Crystal  Symmetry  System  Functional  Remark  Result
trivalent silicon defect (neighbors: 2 Ge + 1 O) near the interface of Si-lattice-matched strained Si0.75Ge0.25(001) with a HfO2-on-SiO2 dielectric  -  0.4 Å into the Si0.75Ge0.25 from interface 4, the lower (001) face of Si0.75Ge0.25 against SiO2, total charge 0, reaction: Si• + HCl → Si-Cl + H  HISS  one path at one site in one model; the released atom ends up bonded, not free; not checked against measurements  EIS − E(DB⁰) − E(HCl, gas) -0.36 eV; transition-state energy relative to the isolated neutral dangling bond and gas-phase HCl 0.64 eV; ΔE of reaction, isolated reactants to isolated products 0.08 eV
amorphous Si3N4 with 4.3 NH2 and 4.3 NH per nm²  -  reaction RuO4 → RuO4* (in which the surface's Si-N bond parts) at a full inhibitor layer of CF3COOH (bound by CF3COOH + NH2* → C2O2F3* + NH3; 3.4 per nm²), 1.16 nm² cell  rev-vdW-DF2//r²SCAN+rVV10  not checked against measurements; from a constrained structure, not a true saddle; its edge-sharing tetrahedra may be unusually reactive; one patch of a glass that a learned potential made; the slab has a lower form  ETS − E(separated reactants) 3.19 eV; transition-state energy relative to the adsorbed state 3.58 eV; transition-state energy difference between the inhibited and uninhibited surfaces (inhibited − uninhibited, each at its best site) 2.86 eV
tantalum nitride  P-6m2  unsupported (0001) film with a thickness of 1.88 nm, made, 13 atomic layers, Ta-terminated on both sides, T = 300 K, transport along [11-20]  PBEsol + non-self-consistent spin-orbit coupling on rescaled r²SCAN geometries  not checked against measurements; functionals differ widely on its moments  Sharvin conductance per unit width with EF shifted by -0.2 eV 10.2 G₀/nm; Sharvin conductance per unit width with EF shifted by -0.1 eV 9.39 G₀/nm; Sharvin conductance per unit width with EF shifted by +0.1 eV 6.89 G₀/nm; Sharvin conductance per unit width with EF shifted by +0.2 eV 5.68 G₀/nm
rutile tin dioxide  -  magnesium-on-tin substitution, charge 0, spin 1, about C2v symmetry, nucleus: Sn with 6 O at 1.99 to 2.18 Å, 2.18 Å from the atom with the most spin, mean of 2 alike  HSE06  -  Voronoi spin population of the atom -0.006 electrons; l = 0 projected spin population in the atom's PAW sphere -0.003 electrons; atomic p spin population ρp (PAW sphere) -0.006 electrons; atomic d spin population ρd (PAW sphere) -0.003 electrons; f-projected spin magnetization within the atom's PAW sphere 0.001 electrons
O vacancy near the o-Hf0.5Zr0.5O2(100)/a-SiO2 interface  -  5.0 Å into the amorphous SiO2 from interface 1, total charge +1, reaction: Si-H-Si → Si-Si + H on a nearby anion  r2SCAN  one path at one site in one model; the end differs between HSE06 and r2SCAN; only H's modes are counted; not checked against measurements  ZPE correction to the forward barrier (H) -0.071 eV; zero-point energy of the transition state minus that of the reactant state, with deuterium -0.050 eV; zero-point contribution to the barrier of the back reaction with hydrogen -0.146 eV; ZPVE correction to the reverse reaction barrier with D -0.103 eV; change in reaction energy due to zero-point energy, for hydrogen 0.076 eV; ZPE correction to the reaction energy (D) 0.054 eV
silicon  -  substitutional rhodium impurity, most favourable atomic arrangement for each defect charge  HSE06  -  elastic dipole P at charge +1, Fermi level at the valence band maximum, with Pij = P δij (positive for expansion of the host) -2.1 eV
α-cristobalite SiO2(101) with 2.4 OSiMe3 and 2.4 OH per nm²  -  etch step (*O)Si(CH3)3 + HF(g) + NH3(g) → (*O)SiF(CH3)2 + CH4(g) + NH3(g) (HF replacing CH3, with NH3 as the proton's relay), 1.63 nm² cell  r²SCAN+rVV10  -  interatomic Si-F distance in the activated complex (bond made by the reaction) 1.71 Å; interatomic N-H distance in the activated complex (bond made by the reaction) 1.01 Å; interatomic C-H distance in the activated complex (bond made by the reaction) 1.34 Å; fluorine-hydrogen distance in the transition-state geometry, for the bond that breaks 2.55 Å; nitrogen-hydrogen distance in the transition-state geometry, for the bond that breaks 1.38 Å; silicon-carbon distance in the transition-state geometry, for the bond that breaks 2.08 Å
Si28B24N54C8H10 model of amorphous SiBCN with 8 at.% hydrogen  -  one NH3 molecule  transition-state theory on rev-vdW-DF2 on r²SCAN+rVV10 geometries  not checked against measurements; the glass is a bond-switching model; for the intact gas, which may also react with the glass; uncertain by an order of magnitude or more; a real film may be far more permeable; in some cells the gas only turns or shifts at the saddle, or the barrier is only a lower bound for its path, or a lower path may be missing, or counted from a lower form of the glass  log10 P (P in mol m⁻¹ s⁻¹ Pa⁻¹, dilute gas, 200 °C, median of 5 cells) -24.2; log10 P (P in mol m⁻¹ s⁻¹ Pa⁻¹, dilute gas, 400 °C, median of 5 cells) -21.6
amorphous In-Ga-Zn-O (In:Ga:Zn = 10:1:1)  -  In atom (bonded to 5 O at 2.05 to 2.29 Å), no defects, quench #3  r²SCAN with semicore states  such values missed their lab check, which had only other elements; a learned potential made the glass; the sign means little, as η is near 1  ¹¹⁵In C_Q 301 MHz
wurtzite AlN with B on 8.33% of the cation sites  -  stress-free, one quasi-random Al44B4N48 cell, single domain  HSE06  not checked against measurements  piezoelectric tensor element e33 1.44 C m⁻²; piezoelectric tensor element e31 -0.56 C m⁻²; piezoelectric tensor element e15 -0.26 C m⁻²; effective piezoelectric stress coefficient e31,f of a clamped film -0.98 C m⁻²
Pca2_1 Hf0.5Zr0.5O2:(La,Ga) with 3.12% La and 3.12% Ga on the cation sublattice and 1.56% charge-compensating V_O on the O sublattice  -  relaxed lattice parameters and positions (zero stress), one Hf15Zr15LaGaO63 SQS, no configurational averaging  PBEsol  -  εr^S (static, mean) 24.6; long-axis (a) static dielectric constant, strain-clamped 22.2; strain-clamped static dielectric constant εbb 25.9; low-frequency dielectric constant along [001], the polar axis, at constant strain 25.6
adatom of H on free-standing monolayer WS2 (2H) under 4% biaxial tension  -  -  HSE06  depends on the cell's size; the carrier is lower when delocalised; the same atoms are lower as another defect; such values missed their lab check  (−/0) thermodynamic transition level above the valence band edge 1.84 eV; (−/0) thermodynamic transition level below the conduction band edge -0.46 eV; ε(0/-1) − E_vac -4.04 eV
gaseous Zn(NMe2)2  -  name: bis(dimethylamido)zinc  PBE0-D3(BJ)//ωB97X-D3(BJ)  not checked against measurements  ionization energy without geometry relaxation 7.32 eV; adiabatic ionization energy (AIE) 7.01 eV
second intermediate in the aqueous cleavage of the Si-N bond of Si(NHSiH3)(NH2)2-NH2 (a cluster model of silicon nitride) by water  -  3 further explicit waters, in pure water, associative path; at this point: adduct  B3LYP-D4/C-PCM  -  internuclear distance of the scissile Si–N bond to the leaving group 2.004 Å; interatomic distance between Si and O in the new bond 1.649 Å; ∠(new bond, bond to LG) 87 °
amorphous In-Ga-Zn oxide (In:Ga:Zn = 4:1:1)  -  In atom (bonded to 6 O at 2.13 to 2.24 Å), defect-free, quenched sample 3  r2SCAN  such values missed their lab check, which had only other elements; a learned potential made the glass; the sign means little, as η is near 1  ¹¹⁵In C_Q -66 MHz; ηQ 0.97
bare Ir(111) slab  -  surface Ir atom (bonded to H and 9 Ir; 0.1 Å above the adsorbate-free surface's top heavy atom; one of 2 alike) beside the adsorbed product of the step H2 → H* + H* (H2 dissociates at a bond to H), 0.98 nm⁻² coverage  r²SCAN ΔSCF on r²SCAN+rVV10 geometries  the product may have lower forms  BE(Ir 4f7/2) relative to the Fermi edge with single-line experimental calibration 60.54 eV; Ir 4f7/2 chemical shift referenced to the substrate's own Ir 4f7/2 line -0.27 eV; initial-state contribution to the Ir 4f7/2 core-level shift relative to the substrate peak -0.44 eV; Ir 4f7/2 final-state shift vs. the substrate line 0.17 eV
TeO2Cl → TeO2 + Cl (gas phase)  -  -  PBE0-D3(BJ)//ωB97X-D3(BJ)  not checked against measurements  bond cleavage energy at 0 K 1.40 eV
elementary step CNH2* + * → CNH* + H* on RuAl(100) with Al termination  -  -  rev-vdW-DF2  not checked against measurements  ΔE of reaction with adsorbates at infinite separation -0.40 eV
isolated neutral Sc–Os atom pair  -  lowest electronic state found, relative to the separated-atom limit  scalar-relativistic ωB97M-V  not checked against measurements; lacks spin-orbit coupling, which matters here  pair interaction energy at an interatomic distance of 1 Å 131.4 eV; pair interaction energy at an interatomic distance of 1.1 Å 78.41 eV; pair interaction energy at an interatomic distance of 1.2 Å 45.93 eV; pair interaction energy at an interatomic distance of 1.3 Å 25.73 eV; pair interaction energy at an interatomic distance of 1.4 Å 13.33 eV; pair interaction energy at an interatomic distance of 1.5 Å 5.968 eV
w-AlN:B with B at 16.7% of cation sites  -  ε = +1% (biaxial), (0001) film, Al40B8N48 SQS supercell, collective wurtzite-to-wurtzite inversion via the layered-hexagonal geometry  HSE06 on r²SCAN+rVV10 geometries  -  theoretical VBM–CBM gap (at the transition state) 4.4 eV
TiN(111) covered by a complete O layer continuing the N sublattice, with H on one third of the O atoms  -  (cyclopentadienyl)tris(dimethylamido)hafnium adsorbed, cell footprint 0.93 nm²  transition-state theory on rev-vdW-DF2//r²SCAN+rVV10  not checked against measurements; crowded by its periodic images  kB T² d ln k_des/dT for molecular desorption at 250 °C 1.20 eV; log10 k_des (k_des in s⁻¹) for desorption of the intact molecule at 150 °C 7.0; log10 k_des (k_des in s⁻¹) for desorption of the intact molecule at 250 °C 9.7; log10 k_des (k_des in s⁻¹) for desorption of the intact molecule at 350 °C 11.6; log10 k_des (k_des in s⁻¹) for desorption of the intact molecule at 450 °C 12.9
gas-phase dissociative electron attachment e⁻ + WCl5(SMe) → WCl4(SMe) + Cl⁻  -  -  r²SCAN-D4//ωB97X-D3(BJ)  not checked against measurements  minimum energy thermochemically required for the reaction at 0 K -1.45 eV
adsorbed (CH3)3Ga on a bare GaN(10-10) surface  -  molecularly adsorbed at 1.01 per nm²  ωB97M-V//r²SCAN+rVV10  not checked against measurements; at best metastable, as a reacted form is lower in r2SCAN+rVV10  ΔE_ads (negative means binding) -1.75 eV
nitrided SiO2 on the (0001) and (000-1) faces of 4H-SiC  -  O atom (bonded to 1 H at 1.03 Å, 1 C at 1.57 Å and 1 Si at 1.79 Å; bonded to the added H; 0.7 Å into the amorphous SiO2 from the interface at the C face (000-1) of 4H-SiC) at interstitial H (charge +1; 0.8 Å into the amorphous SiO2 from the interface at the C face (000-1) of 4H-SiC) in a stack  HSE06 ΔSCF  atoms' shifts narrowly missed their lab check; one small model of the interface  EB − ⟨EB⟩ for O 1s (average taken inside the amorphous SiO2 without the defect) 2.57 eV
InGaZnO4 (amorphous, quench rate = 3 K/ps)  -  In atom (neighbours O at 2.05, 2.07, 2.10 and 2.20 Å; nearest metal Ga at 2.98 Å; 2.12 Å from the defect) at an O vacancy (charge +1; the missing O was bonded to 2 In, 1 Ga and 1 Zn; nearest metals Ga at 1.6 Å, Zn at 2.0 Å, In at 2.1 Å, In at 2.5 Å and Zn at 3.3 Å)  r2SCAN  a learned potential made the glass; this form is never the stable one in HSE06  site-projected s spin magnetisation (PAW sphere) 0.013 electrons; p-electron spin moment of the atom within its PAW sphere 0.025 electrons; spin-up minus spin-down d occupation in the atom's PAW sphere 0.013 electrons
the gas-phase ion-pair formation e⁻ + VBr → V⁺ + Br⁻ + e⁻  -  -  ωB97M-V//ωB97X-D3(BJ)  not checked against measurements  minimum energy thermochemically required for the reaction at 0 K 6.99 eV
arsenic triselenide  C2/m  tin-on-selenium substitution, Wyckoff position 4i, 3-fold coordinated by As at 2.64 Å on average, Δμi = 0 for all elements (elemental references)  r²SCAN+rVV10 with HSE06 band edges  not checked against measurements  defect formation energy with EF halfway between the VBM and CBM 1.11 eV; energetically most favorable charge state, Fermi level halfway between VBM and CBM 0.00 e
monoclinic HfO2  P21/c  Si on O's site, on the 4e site with 3 Hf + 1 O neighbours at a mean 2.19 Å  HSE06  -  nearest-neighbour Si–O distance, charge state 0 1.77 Å; silicon displacement from the lattice site in the 0 charge state 1.27 Å; nearest-neighbour Si–Hf distance, charge state -2 2.44 Å; silicon displacement from the lattice site in the -2 charge state 1.31 Å; nearest-neighbour Si–Hf distance, charge state -3 2.41 Å; silicon displacement from the lattice site in the -3 charge state 1.31 Å
RuO on Si-precovered Ru(0001) (15.7 Si/nm²)  -  1.02 nm² of surface per periodic cell  optB88-vdW//rev-vdW-DF2  the same calculation in rev-vdW-DF2 missed its lab check on clean surfaces; the layer is metastable  energy of formation from Ru(s), H2O(g) and H2(g) -0.25 eV; ΔE_ads relative to the clean surface (positive = weaker adsorption) -1.33 eV
W/a-Al2O3/W junction with (110)-oriented electrodes  -  O atom (bonded to 1 Al at 1.83 Å and 2 W at 2.02 to 2.08 Å; 1.5 Å into the amorphous Al2O3 from the electrode's outer plane) in a stack  PBEsol ΔSCF on r²SCAN geometries  atoms' shifts narrowly missed their lab check; one small model of the interface; the stack has a lower, rebuilt form; the oxide's binding energies are probably too high  O 1s XPS peak position in binding energy (EF = 0, calibrated to one measured peak) 530.83 eV
transition state for SiCl3(CH2CH2CH3) + cyclo[OSiH2OSiH2OSiH2] → SiCl2(CH2CH2CH3)(OSiH2OSiH2OSiH2Cl) in the gas phase  -  singlet path; second reactant: a molecular model of a siloxane ring of three Si; surface modeled: silica  ωB97X-D3(BJ)  -  d(Si–Cl) of the forming bond 2.21 Å; forming-bond Si-Cl Mayer BO 0.90
an isolated pair of neutral Pd and Hf atoms  -  lowest electronic state found, classical scattering by the repulsive part of the potential, by centre-of-mass energy  scalar-relativistic ωB97M-V  not checked against measurements  σMT(E = 100 eV) 4.84 Å²; σMT(E = 300 eV) 3.24 Å²; σMT(E = 1000 eV) 1.93 Å²; σMT(E = 3000 eV) 1.10 Å²